Relaxed structures from a DFT study of Mn on In's site in In3AlAs4 (P-43m)

They can include metastable forms and reference structures, such as a clean host or a free molecule. Learned potentials proposed many of the starting structures, and made any amorphous part.

A periodic cell (Al6As24In17Mn, charge -1, net moment 5 μB), relaxed in HSE06:
48
Lattice="-5.9727 -5.9727 5.9727 -5.9727 5.9727 5.9727 -5.9727 0 -11.9455" pbc="T T T"
In -8.918 0.015 -8.925
As -10.505 -1.425 -7.402
As -7.329 1.464 -7.444
In -8.993 -3.027 -5.953
Al -6.008 0.001 -5.972
In -8.92 2.946 -5.995
As -10.586 -4.506 -4.501
As -13.302 -1.465 -4.514
As -7.431 -1.44 -4.535
As -10.506 1.432 -4.544
As -4.544 1.428 -4.544
Mn -11.943 -2.978 -2.984
In -5.993 -2.983 -2.978
In -14.889 -0.029 -3.019
In -8.997 -0.028 -2.955
In -2.985 0.006 -2.987
In -11.942 2.985 -2.986
As -10.583 -1.462 -1.457
As -16.456 -1.438 -1.437
As -4.542 -1.429 -1.428
As -13.379 1.432 -1.429
As -7.405 1.426 -1.434
As -10.517 4.548 -1.423
In -8.995 -2.956 -0.023
Al -17.881 0.002 0.001
Al -11.929 -0.003 -0.004
Al -5.966 0.011 0.01
In -8.961 2.983 -0.003
As -13.381 -1.426 1.43
As -7.402 -1.435 1.428
As -10.517 1.441 1.446
As -4.51 1.431 1.431
As -7.401 4.541 1.429
In -11.949 -2.983 2.982
In -5.963 -2.984 2.991
In -14.969 0.016 2.95
In -8.957 -0.001 2.987
In -5.947 2.991 2.979
As -7.397 -4.545 4.543
As -10.513 -1.433 4.547
As -13.404 1.429 4.541
As -7.396 1.441 4.528
In -8.919 -2.956 5.993
Al -11.951 0.011 5.966
Al -5.986 -0.003 5.979
In -8.954 2.984 5.973
As -10.508 1.426 7.407
As -7.397 4.545 7.397

A periodic cell (Al6As24In17Mn, charge +4), relaxed in HSE06:
48
Lattice="-5.9727 -5.9727 5.9727 -5.9727 5.9727 5.9727 -5.9727 0 -11.9455" pbc="T T T"
As -7.215 1.64 -7.587
As -10.482 -1.378 -7.387
In -8.973 -3.002 -5.955
Al -5.896 0.047 -6.044
In -8.945 2.991 -5.997
Al -11.903 -0.034 -5.899
As -7.357 -1.377 -4.616
As -4.55 1.476 -4.553
As -10.481 1.439 -4.542
As -10.725 -4.335 -4.363
As -13.178 -1.6 -4.348
Mn -11.944 -2.978 -2.979
In -8.961 -0.058 -3.03
In -2.984 0.021 -2.987
In -11.932 2.987 -2.989
In -5.994 2.981 -2.954
In -14.931 -0.044 -2.935
As -10.704 -1.598 -1.609
As -4.541 -1.427 -1.452
As -10.5 4.542 -1.454
As -16.53 -1.376 -1.367
As -13.383 1.441 -1.42
As -7.437 1.381 -1.438
In -8.954 -3.009 -0.054
Al -11.982 -0.048 -0.056
Al -5.978 -0.01 -0.007
In -8.954 2.984 -0.015
Al -0.079 0.045 0.056
As -13.397 -1.395 1.43
As -7.41 -1.442 1.404
As -10.496 1.363 1.363
As -7.408 4.541 1.44
As -4.58 1.448 1.455
In -2.96 0.033 2.937
In -11.892 2.956 2.914
In -5.944 -2.995 2.967
In -14.931 0.034 3.024
In -8.96 -0.038 2.984
In -6.019 2.969 3.044
As -7.402 -4.493 4.55
As -13.331 1.453 4.516
As -10.507 -1.441 4.583
As -7.411 1.364 4.608
In -8.945 -2.989 6.039
Al -11.943 0.001 5.985
In -8.98 2.97 5.971
As -10.479 1.386 7.418
As -7.414 4.524 7.411

A periodic cell (Al6As24In17Mn, charge +4), relaxed in HSE06:
48
Lattice="-5.9727 -5.9727 5.9727 -5.9727 5.9727 5.9727 -5.9727 0 -11.9455" pbc="T T T"
As -10.485 -1.385 -7.409
As -7.3 1.478 -7.411
As -10.518 4.542 -7.379
In -8.983 -3.009 -5.983
Al -11.898 0.023 -5.975
Al -5.928 -0.012 -5.959
In -8.939 2.974 -5.964
As -7.399 -1.437 -4.559
As -10.624 -4.481 -4.526
As -13.23 -1.494 -4.506
As -10.507 1.433 -4.527
As -4.559 1.457 -4.537
Mn -11.945 -3.011 -2.976
In -14.927 -0.037 -2.967
In -8.973 -0.04 -3.004
In -2.99 0.012 -2.984
In -11.938 2.999 -2.991
In -5.993 2.993 -2.965
As -10.653 -1.486 -1.461
As -4.542 -1.42 -1.434
As -13.371 1.437 -1.445
As -7.42 1.396 -1.435
As -10.518 4.534 -1.418
In -8.963 -2.995 -0.019
Al -11.979 0.027 0.007
Al -5.962 0.008 -0.011
Al -0.037 0.002 -0.014
In -8.95 2.979 0.002
As -13.395 -1.382 1.442
As -7.392 -1.422 1.407
As -10.504 1.408 1.41
As -4.551 1.433 1.439
As -7.397 4.546 1.439
In -2.945 0.024 2.939
In -5.938 -2.98 2.963
In -14.985 0.037 3.029
In -8.961 -0.009 2.987
In -11.918 2.973 2.982
In -5.988 2.976 2.995
As -7.379 -4.509 4.531
As -13.359 1.435 4.536
As -10.519 -1.415 4.566
As -7.396 1.406 4.56
In -8.969 -2.999 5.981
Al -11.958 0.006 5.988
In -8.974 2.975 5.962
As -10.488 1.397 7.4
As -7.388 4.536 7.386

A periodic cell (Al6As24In17Mn, charge +2, net moment 2 μB), relaxed in HSE06:
48
Lattice="-5.9727 -5.9727 5.9727 -5.9727 5.9727 5.9727 -5.9727 0 -11.9455" pbc="T T T"
As -7.326 1.482 -7.427
In -8.974 -2.969 -5.985
Al -11.889 0.016 -5.99
Al -5.935 0.003 -5.955
In -8.94 3.008 -5.962
As -7.412 -1.429 -4.554
As -10.604 -4.479 -4.511
As -13.258 -1.493 -4.519
As -10.494 1.436 -4.536
As -4.553 1.454 -4.518
Mn -11.948 -2.992 -2.977
In -14.909 -0.032 -2.974
In -8.973 -0.031 -2.996
In -2.985 -0.006 -2.989
In -11.941 2.994 -2.987
In -5.994 2.988 -2.954
As -10.631 -1.486 -1.449
As -16.479 -1.424 -1.415
As -4.537 -1.432 -1.436
As -13.389 1.44 -1.435
As -7.43 1.402 -1.428
As -10.518 4.536 -1.416
In -8.965 -3.016 -0.004
Al -11.996 0.02 0.021
Al -5.968 -0.006 -0.012
Al -0.039 0.006 -0.015
In -8.949 2.977 0.01
As -7.411 -1.429 1.408
As -10.509 1.418 1.425
As -4.551 1.435 1.428
As -7.401 4.54 1.439
As -13.405 -1.4 1.466
In -5.943 -2.989 2.949
In -2.942 0.032 2.936
In -14.974 0.038 3.036
In -8.955 -0.015 2.984
In -11.937 2.987 2.976
In -5.973 2.987 2.995
As -7.389 -4.519 4.514
As -4.513 -1.405 4.51
As -13.361 1.437 4.545
As -7.396 1.414 4.547
As -10.503 -1.427 4.561
In -8.95 -3.015 5.971
Al -11.947 -0.007 5.985
In -8.962 2.972 5.957
As -10.48 1.397 7.398
As -7.397 4.532 7.389

A periodic cell (Al6As24In17Mn, charge +4, net moment 2 μB), relaxed in HSE06 with forces of up to 0.13 eV/Å left:
48
Lattice="-5.9727 -5.9727 5.9727 -5.9727 5.9727 5.9727 -5.9727 0 -11.9455" pbc="T T T"
As -10.477 -1.385 -7.405
As -7.302 1.504 -7.435
In -8.976 -3.011 -5.973
Al -11.894 0.004 -5.957
Al -5.914 -0.007 -5.978
In -8.942 2.967 -5.973
As -7.399 -1.414 -4.569
As -10.615 -4.46 -4.49
As -13.254 -1.501 -4.49
As -10.502 1.444 -4.532
As -4.546 1.456 -4.54
Mn -11.952 -2.99 -2.977
In -14.905 -0.034 -2.961
In -8.962 -0.033 -3.008
In -2.986 0.006 -2.987
In -11.939 3.002 -2.99
In -5.993 2.978 -2.982
As -10.638 -1.491 -1.484
As -16.497 -1.395 -1.394
As -4.541 -1.426 -1.432
As -7.423 1.4 -1.439
As -13.383 1.456 -1.445
As -10.505 4.53 -1.422
In -8.965 -2.998 -0.032
Al -11.989 0.019 -0.022
Al -5.97 0.009 -0.008
Al -0.058 0.021 0.013
In -8.937 2.972 0
As -13.403 -1.367 1.438
As -7.399 -1.436 1.404
As -10.502 1.401 1.401
As -4.555 1.443 1.438
As -7.404 4.542 1.447
In -2.958 0.025 2.939
In -5.941 -2.996 2.968
In -14.977 0.035 3.029
In -8.961 -0.025 2.983
In -11.922 2.962 2.967
In -5.988 2.969 3.016
As -7.401 -4.507 4.536
As -13.354 1.43 4.542
As -10.515 -1.43 4.557
As -7.404 1.39 4.562
In -8.959 -2.996 5.992
Al -11.947 -0.01 5.988
In -8.964 2.973 5.968
As -10.483 1.388 7.406
As -7.403 4.536 7.395

A periodic cell (Al6As24In17Mn, charge +1, net moment 3 μB), relaxed in DD-RSH-CAM:
48
Lattice="-5.9727 -5.9727 5.9727 -5.9727 5.9727 5.9727 -5.9727 0 -11.9455" pbc="T T T"
In -8.892 0.046 -8.994
As -10.467 -1.403 -7.429
As -7.348 1.478 -7.362
As -10.499 4.529 -7.407
In -8.957 -3.002 -5.995
Al -11.897 0.013 -6.003
Al -5.95 0.004 -5.939
In -8.96 2.988 -5.943
As -10.6 -4.484 -4.572
As -13.305 -1.462 -4.585
As -13.349 4.553 -4.564
As -7.417 -1.436 -4.547
As -10.518 1.424 -4.522
As -4.547 1.438 -4.514
Mn -11.938 -2.997 -2.985
In -5.978 -2.983 -2.968
In -14.882 -0.051 -2.988
In -9.004 -0.061 -2.982
In -2.98 -0.006 -2.989
In -11.945 3.002 -2.98
In -6.003 2.983 -2.969
As -10.623 -1.464 -1.386
As -4.535 -1.431 -1.422
As -13.367 1.425 -1.439
As -7.436 1.391 -1.432
As -10.522 4.56 -1.421
In -8.971 -2.986 0.018
Al -11.977 0.021 0.042
Al -5.972 -0.009 -0.006
In -8.961 2.979 -0.005
As -7.398 -1.422 1.43
As -10.522 1.437 1.443
As -4.536 1.428 1.412
As -7.401 4.536 1.424
As -13.406 -1.403 1.467
In -5.938 -2.98 2.961
In -8.961 -0.003 2.99
In -14.991 0.058 2.991
In -5.962 2.98 2.97
As -7.377 -4.541 4.511
As -7.391 1.423 4.542
As -10.522 -1.43 4.551
As -13.387 1.437 4.556
In -8.94 -3.01 5.944
Al -11.949 0 5.979
In -8.952 2.978 5.976
As -10.481 1.397 7.406
Al -11.935 0.002 11.906

A periodic cell (Al6As24In17Mn, net moment 4 μB), relaxed in DD-RSH-CAM:
48
Lattice="-5.9727 -5.9727 5.9727 -5.9727 5.9727 5.9727 -5.9727 0 -11.9455" pbc="T T T"
In -8.891 0.013 -8.947
As -7.306 1.438 -7.402
In -9.013 -3.01 -5.962
In -8.903 2.965 -5.984
Al -5.993 -0.026 -5.939
As -13.274 -1.412 -4.551
As -10.502 1.446 -4.553
As -10.607 -4.531 -4.533
As -7.44 -1.451 -4.528
As -4.558 1.418 -4.526
Mn -11.949 -2.98 -2.987
In -5.999 -2.988 -2.961
In -14.882 -0.02 -3.005
In -9.007 -0.024 -2.976
In -2.981 -0.002 -2.986
In -11.943 2.989 -2.985
In -5.977 2.989 -2.968
As -16.446 -1.448 -1.444
As -10.614 -1.416 -1.418
As -4.549 -1.425 -1.425
As -13.387 1.447 -1.42
As -7.416 1.412 -1.428
As -10.524 4.539 -1.407
In -9.015 -2.985 -0.016
Al -17.888 -0.024 -0.028
Al -11.969 0.035 0.034
Al -5.968 0.003 0.005
In -8.956 2.978 0.006
As -7.416 -1.433 1.412
As -4.505 1.422 1.423
As -7.392 4.543 1.425
As -13.381 -1.416 1.456
As -10.525 1.446 1.453
In -5.96 -2.982 2.969
In -14.994 0.013 2.971
In -8.957 -0.001 2.986
In -5.938 2.987 2.961
As -7.378 -4.553 4.53
As -4.534 -1.412 4.521
As -13.408 1.422 4.548
As -7.388 1.447 4.515
As -10.5 -1.43 4.561
Al -5.953 0.037 5.94
In -8.897 -2.982 5.987
Al -11.95 0.004 5.97
In -8.958 2.978 5.962
As -10.501 1.416 7.397
As -7.388 4.538 7.38

A periodic cell (Al6As24In17Mn, charge -1, net moment 5 μB), relaxed in DD-RSH-CAM:
48
Lattice="-5.9727 -5.9727 5.9727 -5.9727 5.9727 5.9727 -5.9727 0 -11.9455" pbc="T T T"
In -8.922 0.01 -8.927
As -10.51 -1.423 -7.398
As -7.339 1.449 -7.429
In -8.99 -3.028 -5.958
Al -6.009 -0.004 -5.966
In -8.924 2.945 -5.99
As -10.576 -4.521 -4.516
As -13.313 -1.45 -4.53
As -7.43 -1.441 -4.534
As -10.512 1.429 -4.545
As -4.545 1.423 -4.547
Mn -11.942 -2.977 -2.984
In -5.994 -2.983 -2.975
In -14.893 -0.023 -3.021
In -8.992 -0.022 -2.954
In -2.985 0.005 -2.987
In -11.942 2.987 -2.986
As -16.457 -1.438 -1.437
As -10.572 -1.446 -1.441
As -4.544 -1.426 -1.425
As -13.374 1.428 -1.428
As -7.399 1.426 -1.43
As -10.52 4.55 -1.419
In -8.99 -2.956 -0.017
Al -17.88 -0.003 -0.004
Al -11.927 0.003 0.001
Al -5.965 0.011 0.01
In -8.96 2.983 -0.003
As -13.376 -1.424 1.427
As -7.396 -1.431 1.427
As -10.517 1.443 1.448
As -4.511 1.427 1.428
As -7.398 4.544 1.426
In -11.948 -2.984 2.98
In -5.964 -2.985 2.993
In -14.965 0.011 2.951
In -8.957 -0.002 2.987
In -5.946 2.991 2.976
As -7.396 -4.55 4.546
As -10.519 -1.429 4.548
As -13.402 1.426 4.545
As -7.396 1.443 4.526
In -8.924 -2.956 5.987
Al -11.952 0.011 5.966
Al -5.988 0.003 5.974
In -8.955 2.984 5.973
As -10.514 1.426 7.403
As -7.394 4.547 7.392

A periodic cell (Al6As24In17Mn, charge +4), relaxed in DD-RSH-CAM with forces of up to 0.10 eV/Å left:
48
Lattice="-5.9727 -5.9727 5.9727 -5.9727 5.9727 5.9727 -5.9727 0 -11.9455" pbc="T T T"
As -7.397 -1.414 -10.499
In -8.922 0.052 -8.965
As -7.25 1.572 -7.482
As -10.471 -1.364 -7.358
In -8.968 -3.046 -5.952
Al -5.934 0.041 -6.014
In -8.958 2.946 -5.995
Al -11.964 -5.94 -5.921
Al -11.946 -0.036 -5.9
As -7.371 -1.387 -4.597
As -10.676 -4.405 -4.453
As -10.512 1.428 -4.536
As -4.545 1.467 -4.549
As -13.242 -1.567 -4.437
Mn -11.957 -3.016 -2.969
In -14.904 -0.073 -2.971
In -8.99 -0.083 -3.008
In -2.995 0.027 -2.982
In -11.941 2.976 -2.982
In -6.014 2.997 -2.999
As -10.646 -1.572 -1.534
As -7.428 1.384 -1.451
As -16.517 -1.384 -1.387
As -4.545 -1.429 -1.432
As -13.366 1.424 -1.43
As -10.514 4.571 -1.448
Al -11.933 -0.051 -0.073
In -8.942 -2.96 -0.044
Al -5.965 0.011 -0.004
In -8.954 2.972 -0.019
As -13.398 -1.376 1.398
As -7.371 -1.433 1.414
As -10.515 1.378 1.363
As -4.565 1.438 1.447
As -7.402 4.555 1.438
In -11.912 2.959 2.936
In -5.925 -2.966 3.011
In -8.955 -0.019 2.985
In -14.964 0.056 2.973
In -5.998 2.96 3.025
As -13.349 1.439 4.515
As -7.384 -4.518 4.556
As -10.544 -1.426 4.561
As -7.398 1.381 4.6
In -8.974 -2.96 6.008
Al -11.954 0.021 5.979
In -8.955 2.971 5.986
As -10.49 1.4 7.423

A periodic cell (Al6As24In17Mn, charge +4), relaxed in DD-RSH-CAM:
48
Lattice="-5.9727 -5.9727 5.9727 -5.9727 5.9727 5.9727 -5.9727 0 -11.9455" pbc="T T T"
As -10.476 -1.382 -7.401
As -7.35 1.431 -7.365
In -8.965 -3.015 -5.986
Al -11.885 0.031 -5.972
In -8.95 2.98 -5.957
Al -5.937 -0.015 -5.93
As -10.584 -4.534 -4.572
As -13.268 -1.448 -4.548
As -7.399 -1.449 -4.546
As -10.506 1.438 -4.519
As -4.558 1.456 -4.523
Mn -11.943 -3.021 -2.974
In -14.927 -0.043 -2.971
In -8.969 -0.039 -3.005
In -2.992 0.016 -2.982
In -11.94 2.997 -2.991
In -5.998 3.008 -2.972
As -13.369 1.431 -1.455
As -10.606 -1.439 -1.425
As -4.529 -1.429 -1.436
As -7.414 1.399 -1.44
As -10.531 4.538 -1.403
In -8.991 -2.979 -0.004
Al -11.987 0.029 0.003
Al -5.951 0.007 -0.036
In -8.944 2.972 -0.005
As -13.4 -1.376 1.44
As -7.368 -1.41 1.403
As -10.516 1.407 1.408
As -4.543 1.429 1.409
As -7.412 4.544 1.438
In -2.937 0.023 2.928
In -5.934 -2.971 2.977
In -14.986 0.036 3.042
In -8.961 -0.011 2.981
In -11.927 2.965 2.998
In -5.979 2.97 2.965
As -7.38 -4.513 4.525
As -4.549 4.528 4.548
As -10.54 -1.398 4.578
As -13.367 1.439 4.563
As -7.381 1.405 4.558
Al -6.008 5.959 5.934
In -8.946 -2.979 5.969
Al -11.973 0.017 6.012
In -8.979 2.959 5.962
As -10.494 1.401 7.412
As -7.385 4.531 7.373

A periodic cell (Al6As24In17Mn, charge +2, net moment 2 μB), relaxed in DD-RSH-CAM:
48
Lattice="-5.9727 -5.9727 5.9727 -5.9727 5.9727 5.9727 -5.9727 0 -11.9455" pbc="T T T"
As -7.353 1.443 -7.389
In -8.972 -2.984 -5.988
Al -11.9 0.023 -5.996
In -8.943 2.995 -5.959
Al -5.944 -0.009 -5.944
As -13.285 -1.461 -4.559
As -10.577 -4.518 -4.548
As -7.414 -1.436 -4.549
As -10.503 1.43 -4.532
As -4.555 1.449 -4.523
Mn -11.948 -2.995 -2.977
In -14.908 -0.034 -2.984
In -8.973 -0.033 -2.987
In -2.985 -0.003 -2.989
In -11.941 2.993 -2.987
In -5.991 2.987 -2.959
As -10.603 -1.453 -1.41
As -16.477 -1.429 -1.42
As -4.539 -1.423 -1.429
As -13.38 1.433 -1.438
As -7.422 1.403 -1.425
As -10.522 4.541 -1.413
In -8.964 -3.007 0.001
Al -11.984 0.029 0.027
Al -5.966 -0.001 -0.01
Al -0.03 -0.005 -0.024
In -8.948 2.979 0.007
As -7.401 -1.42 1.412
As -10.512 1.429 1.43
As -4.549 1.433 1.422
As -7.398 4.548 1.433
As -13.398 -1.399 1.457
In -2.945 0.026 2.941
In -5.945 -2.991 2.953
In -14.972 0.033 3.03
In -8.955 -0.01 2.984
In -11.939 2.988 2.988
In -5.97 2.988 2.984
As -7.387 -4.524 4.521
As -4.52 -1.405 4.518
As -7.392 1.424 4.543
As -10.513 -1.418 4.557
As -13.363 1.435 4.551
In -8.952 -3.006 5.965
Al -11.95 -0.003 5.983
In -8.962 2.974 5.96
As -10.488 1.398 7.394
As -7.393 4.536 7.386

A periodic cell (Al6As24In17Mn, charge +4, net moment 2 μB), relaxed in DD-RSH-CAM:
48
Lattice="-5.9727 -5.9727 5.9727 -5.9727 5.9727 5.9727 -5.9727 0 -11.9455" pbc="T T T"
As -10.48 -1.39 -7.408
As -7.341 1.438 -7.374
In -8.968 -3.015 -5.982
Al -11.904 0.007 -5.978
In -8.947 2.967 -5.962
Al -5.934 -0.028 -5.947
As -10.578 -4.513 -4.545
As -13.294 -1.459 -4.548
As -7.401 -1.435 -4.545
As -10.515 1.432 -4.532
As -4.553 1.448 -4.535
Mn -11.953 -3.001 -2.971
In -14.899 -0.039 -2.972
In -8.96 -0.032 -2.996
In -2.982 0.004 -2.985
In -11.938 2.996 -2.993
In -5.996 2.981 -2.99
As -13.374 1.449 -1.451
As -16.5 -1.406 -1.41
As -10.6 -1.443 -1.425
As -4.54 -1.413 -1.422
As -7.409 1.41 -1.434
As -10.516 4.535 -1.41
In -8.968 -2.992 -0.01
Al -11.974 0.04 -0.005
Al -5.961 0.019 -0.009
Al -0.043 0.014 -0.009
In -8.937 2.967 -0.002
As -13.396 -1.36 1.434
As -7.382 -1.415 1.407
As -10.503 1.422 1.413
As -4.545 1.447 1.424
As -7.405 4.548 1.445
In -2.959 0.023 2.938
In -5.94 -2.994 2.964
In -14.987 0.033 3.031
In -8.965 -0.018 2.985
In -11.924 2.961 3
In -5.983 2.968 2.995
As -7.393 -4.509 4.528
As -10.531 -1.415 4.547
As -7.396 1.401 4.55
As -13.36 1.426 4.556
In -8.961 -2.988 5.968
Al -11.961 -0.016 5.987
In -8.961 2.964 5.964
As -10.496 1.386 7.396
As -7.394 4.543 7.383
